Calculated properties

(101)-oriented alpha-cristobalite SiO2 with a silanol number of 4.9 OH/nm2 (all single silanols), reaction O-SiHMe2* + H2O → O-SiMe2(OH)* + H2 (co-reactant's ligand exchange; following O-H* + SiH2Me2 → O-SiHMe2* + H2; the grafted Si is bonded to one O of the surface), cell area 1.63 nm² / transition-state theory on HSE06-D3(BJ)//r2SCAN+rVV10 with a ωB97M-V cluster correction (remark: r2SCAN+rVV10 missed its lab check on barriers) / log10 of the rate constant of crossing the barrier in s⁻¹ (from the adsorbed state, 300 °C): -3.5 / log10 of the rate constant of crossing the barrier in s⁻¹ (from the adsorbed state, 400 °C): -1.5